DFT results

| Crystal | Space group | Case | Theory | Remark | Result | experiment |
|---|---|---|---|---|---|---|
| Sc-Fe-Ga compound Sc2Fe3Ga | R-3m, #166 | - | DFT-r2SCAN | - | density ρ 5.96 g/cm^3; energy above the convex hull of competing phases 22 meV per atom; cohesive energy per atom 4.44 eV per atom; Fermi-level density of states 0.61 per eV per atom | - |
| AgIn3P2Te2 | P-4m2, #115 | - | r²SCAN+rVV10 | - | κL along the highest-κ direction at room temperature (r2SCAN, BTE) 2.53 W/(m K) | - |
| AlTi3N2 | P63/mmc | - | anisotropic Eliashberg theory in r²SCAN | - | anisotropic Eliashberg Tc with the r2SCAN functional (incl. SOC correction, if any) 4.1 K | - |
| copper zinc gallium telluride CuZnGaTe3 | Cm, #8 | - | DFT-r2SCAN | - | clamped-ion permittivity ε∞ computed with the r2SCAN functional 10.31 | - |
| rubidium gadolinium copper sulfide RbGd2CuS4 | Cmcm, #63 | temperature: 300 | Boltzmann equation in PET-OMat, on a structure that the potential relaxed and DFT didn't | - | average phonon linewidth as a percentage of frequency at room temperature from a BTE calculation with a machine learning potential (MLP) 2.28 %; wave-like tunneling fraction of κL at room temperature from the Boltzmann transport equation with a machine learning potential 6.41 %; relative contribution of four-phonon processes to the scattering of heat-carrying modes at room temperature, from the Boltzmann transport equation with a machine-learned potential 13.9 %; MLIP-BTE mean free path Λ50 at 50% thermal conductivity accumulation at room temperature 31.8 nm | - |
| rock-salt MgS | - | - | r²SCAN+rVV10 | - | orientationally averaged coefficient of linear thermal expansion αL at room temperature from fully quasiharmonic r²SCAN calculations 16.2 10⁻⁶/K; absolute ratio of negative- to positive-Grüneisen mode contributions to thermal expansion at room temperature, calculated with r²SCAN 0.00 % | linear thermal expansion coefficient = 14.6 10⁻⁶/K (cubic) |
| RbY3S4 | R-3m | - | DFT-r2SCAN | - | formation energy from the elements -2.2 eV per atom | - |
| SnS | Cmc21 | - | DFT-HSE06 | - | computed electronic band gap 1.4 eV | SnS (phase not stated): band gap = 1.1 eV (indirect, bulk) |
| YCuIn | P-62m | - | r²SCAN+rVV10, for the best-conducting or the mean polarisation | above a zero of ε1 at 1.25 eV that is too damped to count | energy of the first plasmon for the polarisation of highest conductivity or averaged over polarisations 13.13 eV | - |
| Al2SiO5 | Pnnm | - | r²SCAN+rVV10 | - | density ρ 3.17 g/cm^3; energy above the convex hull of competing phases 18 meV per atom; cohesive energy per atom 6.57 eV per atom | density = 3.17 g/cm³ (andalusite, from specific gravity) |
| chalcopyrite CdSnAs2 | I-42d, #122 | temperature: 300 | DFT-r2SCAN | - | 4ph scattering rate Γ_4ph normalised by the total rate for heat-carrying modes at room temperature (BTE with r2SCAN force constants) 19.5 %; phonon MFP at 50% of cumulative κL at room temperature from the Boltzmann transport equation with r2SCAN 242.3 nm | - |
| pyrite-type SnO2 | Pa-3, #205 | - | DFT-r2SCAN | - | κL along the highest-κ direction at room temperature (r2SCAN, BTE) 19.98 W/(m K) | - |